Al3B2P4As in Cm, (010) surface, 3.6 Å film by PBEsol+D3(BJ) -> electron affinity 3.97 eV
trigonal Ba1 I1 O6 Tl1 in #149, neutral interstitial Cu atom, 27-atom supercell by r2SCAN+D3(BJ)-ATM (remark: doubtful: a label or description may not fit the structure that was computed) -> calculated largest eigenvalue gap in the neighborhood of the Fermi level 1.025 eV, calculated energy separation between the highest filled and lowest empty states 1.025 eV
rhombohedral Bi1 Cs1 F6 Rb2 in #146, neutral F monovacancy (site 1 of 2), vs. pure elements, 40 atoms/cell by r²SCAN (remark: doubtful: it includes the strain energy of another functional's geometry) -> formation enthalpy 5.26 eV
MnAlF5 in Cmcm, Ga substituting for Al, 1 in 6 by optPBE-vdW (remark: doubtful: it includes the strain energy of another functional's geometry) -> ΔE_sub 4.18 eV
monoclinic Co1 Rh2 Se6 in #12 by r²SCAN -> minimum interatomic distance 2.374 Å
Ge8 S3 Se1 Te4, two-dimensional structure by LDA (remark: doubtful) -> electron affinity 3.77 eV
rhombohedral Mn1 Ni1 S1 Te1 in #160, two-dimensional structure, 2-layer slab by r²SCAN (remark: doubtful) -> calculated VBM–CBM gap 0.00 eV
GeBiSbTe4, sheet by LDA -> electron affinity 4.47 eV
infinite-layer CaCuO2, Ni on the Cu site, on 1 of 8 sublattice sites by HSE (remark: doubtful: the cells may be in different spin or electronic states, so their differences needn't come from the stated change) -> N(E) within ~0.4 eV of E_F 0.000 states/eV per atom
orthorhombic O1 Sn1 in #29 by DD-PBE0 -> calculated largest eigenvalue gap in the neighborhood of the Fermi level 2.431 eV, calculated energy separation between the highest filled and lowest empty states 2.431 eV [observed: O1 Sn1 (P4/nmm): band gap = 0.7 eV (indirect, approximate)]
tetragonal As2 Mg1 Zr2 in #127, (101) face, 12.8 Å slab by GGA-PBEsol -> work function Φ 3.77 eV
tetragonal Cl5 Cs2 Mo1 O1 in #107, N on the O site, on 1 of 4 sublattice sites by HSE (remark: doubtful) -> calculated largest eigenvalue gap in the neighborhood of the Fermi level 1.734 eV
Ca2Cu4Ga3Si in P-4m2, Au substituting for Cu (site 1 of 3), 25% Au by WC (remark: doubtful) -> N(E) within ~0.4 eV of E_F 0.396 states/eV per atom
ZrCo2P2 in I4/mmm, (100) surface, 5.5 Å film by GGA-PBEsol -> work function Φ 4.57 eV
rhombohedral Au4 Ga2 In1 in #166 by GGA-PBEsol -> N(E) within ~0.2 eV of E_F 0.367 states/eV per atom
monoclinic In2 Mg5 Sn2 in #12, (001) face, 6.2 Å slab by GGA-PBEsol -> surface formation energy 0.65 J/m²
cubic Br6 Cs2 Mo1 in #225, neutral Cs monovacancy, 36-atom supercell by r2SCAN+D3(BJ)-ATM -> N(E) within ~0.4 eV of E_F 0.363 states/eV per atom, spin polarization near the Fermi level 99.46 %, net spin magnetic moment per cell 7 Bohr magnetons, maximum site-projected spin moment 1.454 Bohr magnetons
tetragonal Co1 Cu1 Ni1 Ti1 in #99, (110) face, 8.4 Å slab by r²SCAN (remark: doubtful: it includes the strain energy of another functional's geometry) -> surface formation energy 2.02 J/m²
Mg2HfTi3O10 in Cm, V substituting for Ti (site 3 of 3), 16.7% V by OFR2 (remark: doubtful) -> calculated largest eigenvalue gap in the neighborhood of the Fermi level 1.914 eV
trigonal Cs1 F6 Fe1 Ga1 in #149, neutral interstitial O atom, 27-atom supercell by CAM-B3LYP -> calculated energy separation between the highest filled and lowest empty states 2.420 eV, net spin magnetic moment per cell 14 Bohr magnetons, maximum site-projected spin moment 4.272 Bohr magnetons
monoclinic P1 Ru1 Se1 in #14, (010) face, 8.9 Å slab by r2SCAN+D3(BJ)-ATM (remark: doubtful) -> work function Φ 4.76 eV
Bi2Ti4O11 in C2/m, V substituting for Ti (site 2 of 2), 1 in 8 by HSE (remark: doubtful) -> calculated largest eigenvalue gap in the neighborhood of the Fermi level 2.691 eV [observed: undoped Bi2Ti4O11 (monoclinic, C2/c): optical gap = 3.24 eV (powder, UV-Vis diffuse reflectance)]
tetragonal Ba2 Mn1 O2 S4 U1 in #139 by optB88-vdW+U (remark: doubtful: it includes the strain energy of another functional's geometry) -> ΔE_mix vs. Fm-3m Ba2UMnO6 and Fm-3m Ba2UMnS6 -86.26 meV atom⁻¹
monoclinic O6 Sc1 Sr2 Ta1 in #12, Mo on the Ta site, on 1 of 4 sublattice sites by r2SCAN+rVV10 -> ΔE_sub 4.06 eV